Simulation summary

- CaIrGa4 (Pmma, orthorhombic): GGA-PBEsol E_f -0.52 eV/atom
- Ru3Pd3Al2Ga4 (C2/m, monoclinic): PET-OMAD-S (machine-learned potential) E_f -0.64 eV/atom
- Co2NiAgAl4 (Cmmm, orthorhombic), (100) surface, slab thickness = 9.1 Å: HSE06 hybrid DFT work function φ 3.88 eV
- 2H-MoTe2 (P63/mmc, hexagonal), Hf atom occupying a Mo lattice site (HfMo), substituted fraction x = 1/8: r²SCAN+rVV10 (remark: doubtful) computed energy separation between the highest filled and lowest empty states 0.056 eV
- PdNiGe2 (P21/m, monoclinic), Ga atom occupying a Ge lattice site (GaGe) (8-fold site), Ga doping level: 6.25%: r2SCAN meta-GGA density of states within about 0.4 eV of the Fermi energy 0.305 states/eV per atom
- Ni5Ga4Al (P4/mmm), (101) surface, 8.5 Å film: HSE06 hybrid DFT work function φ 4.61 eV
- CsRu2P2 (I4/mmm, tetragonal): BEEF-vdW volume 23.5 Å^3/atom
- LiCu2SbS4 (Pc, monoclinic): PET-OMAD-S (machine-learned potential) aggregate shear-wave velocity V_S 2.199 km/s, θ_D from elastic constants 272.6 K
- HfIrAl5 (P4/mmm, tetragonal), neutral Ir-on-Al antisite (IrAl) (11-fold site), relative to the pure elements, supercell of 56 atoms: optB88-vdW (remark: doubtful: it includes the strain energy of another functional's geometry) E_f -0.33 eV
- Sc6RuGa2 (P-62m, hexagonal), (10-10) surface, slab thickness = 13.2 Å: HSE12 density of states within about 0.2 eV of the Fermi energy 0.614 states/eV per atom
- Pd8Al2Sb (C2/m): r²SCAN+SOC (remark: doubtful: it includes the strain energy of another functional's geometry) E_f -0.59 eV/atom
- CdI2-type HfSe2, Pb atom occupying a Hf lattice site (PbHf), substituted fraction x = 1/9: rVV10 (remark: doubtful) substitution energy E_sub 3.95 eV
- SrAlSi2 (P-3m1, trigonal), Sn atom occupying an Al lattice site (SnAl), Sn doping level: 5.56%: r2SCAN meta-GGA density of states within about 0.4 eV of the Fermi energy 0.172 states/eV per atom
- BaCa2Mg2In2 (R-3m, rhombohedral), Pb atom occupying an In lattice site (PbIn), substituted fraction x = 1/8: HSE06 hybrid DFT density of states within about 0.4 eV of the Fermi energy 0.338 states/eV per atom
- Hf2SnSe6 (P-31m, trigonal), two-dimensional crystal, N = 3 layers: r²SCAN+D3(BJ) cleavage energy E_cl 0.33 J m-2
- Sr2CaNAs (Imma), C substituting for As, 1 in 6: GGA-PBEsol net spin magnetic moment per cell 0.927 Bohr magnetons, largest local magnetic moment (spin contribution) 0.582 Bohr magnetons